{"compound": "Sc-doped wurtzite GaN with Sc on 50% of cation sites", "system": "(0001) epitaxial film, 0% biaxial strain, alloy modeled by one Ga24Sc24N48 SQS", "method": "DFT (PBEsol)", "remark": "not checked against measurements", "longitudinal wave velocity along the c axis at constant electric displacement [km s⁻¹]": 6.39}
{"compound": "wurtzite Al0.75Sc0.25N with Lu on 8.33% of the cation sites", "system": "stress-free, one quasi-random Al32Sc12Lu4N48 cell", "method": "DFT (PBEsol)", "longitudinal wave velocity along the c axis at constant electric displacement [km s⁻¹]": 7.82}
{"compound": "wurtzite AlN with Zn on 8.33% of the cation sites and Si on 8.33% of the cation sites", "system": "(0001) film at -1% biaxial strain, one quasi-random Al40Zn4Si4N48 cell", "method": "DFT (PBEsol)", "remark": "not checked against measurements", "longitudinal wave velocity along the c axis at constant electric displacement [km s⁻¹]": 10.57}
{"compound": "In-doped wurtzite AlN with In on 16.7% of cation sites", "system": "(0001) epitaxial film, 0% biaxial strain, alloy modeled by one Al40In8N48 SQS", "method": "DFT (LDA)", "remark": "not checked against measurements", "longitudinal wave velocity along the c axis at constant electric displacement [km s⁻¹]": 9.46}
{"compound": "wurtzite Al0.75Sc0.25N with C on 2.08% of the anion sites and O on 2.08% of the anion sites", "system": "stress-free, one quasi-random Al36Sc12CN46O cell", "method": "hybrid DFT (HSE06)", "longitudinal wave velocity along the c axis at constant electric displacement [km s⁻¹]": 9.28}
{"compound": "Sc-doped wurtzite GaN with Sc on 8.33% of cation sites", "system": "(0001) epitaxial film, +3% biaxial strain, alloy modeled by one Ga44Sc4N48 SQS", "method": "r²SCAN+rVV10", "remark": "not checked against measurements", "longitudinal wave velocity along the c axis at constant electric displacement [km s⁻¹]": 7.46}
{"compound": "Sc-doped wurtzite AlN with Sc on 41.7% of cation sites", "system": "(0001) epitaxial film, -3% biaxial strain, alloy modeled by one Al28Sc20N48 SQS", "method": "r²SCAN+rVV10", "remark": "not checked against measurements", "longitudinal wave velocity along the c axis at constant electric displacement [km s⁻¹]": 9.04}
{"compound": "Y-doped wurtzite Al0.67Sc0.33N with Y on 16.7% of cation sites", "system": "(0001) epitaxial film, -1% biaxial strain, alloy modeled by one Al24Sc16Y8N48 SQS", "method": "DFT (LDA)", "remark": "not checked against measurements", "longitudinal wave velocity along the c axis at constant electric displacement [km s⁻¹]": 7.65}
{"compound": "wurtzite Al0.67Sc0.33N with Ca on 2.08% of the cation sites and Si on 2.08% of the cation sites", "system": "stress-free, one quasi-random Al30Sc16SiCaN48 cell", "method": "DFT (LDA)", "longitudinal wave velocity along the c axis at constant electric displacement [km s⁻¹]": 8.53}
{"compound": "wurtzite GaN with 8.33% Be and 8.33% Zr on the cation sublattice", "system": "fully relaxed, single Ga40Be4Zr4N48 SQS", "method": "DFT (LDA)", "remark": "not checked against measurements", "longitudinal wave velocity along the c axis at constant electric displacement [km s⁻¹]": 7.72}
{"compound": "Mg-doped wurtzite ZnO with Mg on 33.3% of cation sites", "system": "(0001) epitaxial film, +1% biaxial strain, alloy modeled by one Zn32Mg16O48 SQS", "method": "DFT (r2SCAN)", "remark": "not checked against measurements", "longitudinal wave velocity along the c axis at constant electric displacement [km s⁻¹]": 6.61}
{"compound": "Y-doped wurtzite Al0.75Sc0.25N with Y on 2.08% of cation sites", "system": "fully relaxed, single Al35Sc12YN48 SQS", "method": "DFT (LDA)", "longitudinal wave velocity along the c axis at constant electric displacement [km s⁻¹]": 8.97}